crystal; symmetry; theory; result
Tm5Rh4Ge10; P4/mbm; DFT (r2SCAN); "minimum Grüneisen parameter of zone-center modes above 50 cm⁻¹ 0.36; Grüneisen parameter γ of the highest Γ-point mode 1.66; pressure coefficient of the highest zone-center phonon frequency 3.83 cm⁻¹ per GPa; ω_max(Γ) without LO-TO splitting 279 cm-1; pressure derivative of the highest Raman-active phonon frequency 5.05 cm⁻¹ per GPa; B (hydrostatic compression) 121 GPa"
LaPd2GeSb; P4/nmm, no. 129; r2SCAN+rVV10; "minimum Grüneisen parameter of zone-center modes above 50 cm⁻¹ 0.56; Grüneisen parameter γ of the highest Γ-point mode 2.26; pressure derivative of the highest Raman-active phonon frequency 4.49 cm⁻¹ per GPa; pressure coefficient of the highest zone-center phonon frequency 4.49 cm⁻¹ per GPa; ω_max(Γ) without LO-TO splitting 228 cm-1; B (hydrostatic compression) 115 GPa"
Mo2Si; I4/mcm, no. 140; DFT (r2SCAN); "minimum Grüneisen parameter of zone-center modes above 50 cm⁻¹ 1.24; Grüneisen parameter γ of the highest Γ-point mode 1.90; pressure coefficient of the highest zone-center phonon frequency 3.49 cm⁻¹ per GPa; ω_max(Γ) without LO-TO splitting 475 cm-1; pressure derivative of the highest Raman-active phonon frequency 2.55 cm⁻¹ per GPa; B (hydrostatic compression) 259 GPa"
GaGeSb; P-3m1; r2SCAN+rVV10; "minimum Grüneisen parameter of zone-center modes above 50 cm⁻¹ 0.88; Grüneisen parameter γ of the highest Γ-point mode 1.35; pressure derivative of the highest Raman-active phonon frequency 5.88 cm⁻¹ per GPa; pressure coefficient of the highest zone-center phonon frequency 5.88 cm⁻¹ per GPa; ω_max(Γ) without LO-TO splitting 254 cm-1; B (hydrostatic compression) 58 GPa"
Zr5Ge2Sb2; Cmce, no. 64; r2SCAN+rVV10; "minimum Grüneisen parameter of zone-center modes above 50 cm⁻¹ -0.63; Grüneisen parameter γ of the highest Γ-point mode 1.39; pressure derivative of the highest Raman-active phonon frequency 3.77 cm⁻¹ per GPa; pressure coefficient of the highest zone-center phonon frequency 2.89 cm⁻¹ per GPa; ω_max(Γ) without LO-TO splitting 246 cm-1; B (hydrostatic compression) 118 GPa"
IrGeAs; P2_1/c, no. 14; DFT (r2SCAN); "minimum Grüneisen parameter of zone-center modes above 50 cm⁻¹ 0.23; Grüneisen parameter γ of the highest Γ-point mode 1.37; pressure coefficient of the highest zone-center phonon frequency 2.49 cm⁻¹ per GPa; ω_max(Γ) without LO-TO splitting 300 cm-1; pressure derivative of the highest Raman-active phonon frequency 2.49 cm⁻¹ per GPa; B (hydrostatic compression) 165 GPa"
Ga2SiTe; I-42d; r2SCAN+rVV10; "minimum Grüneisen parameter of zone-center modes above 50 cm⁻¹ -1.48; Grüneisen parameter γ of the highest Γ-point mode 1.08; pressure derivative of the highest Raman-active phonon frequency 7.44 cm⁻¹ per GPa; pressure coefficient of the highest zone-center phonon frequency 7.44 cm⁻¹ per GPa; ω_max(Γ) without LO-TO splitting 412 cm-1; B (hydrostatic compression) 59 GPa"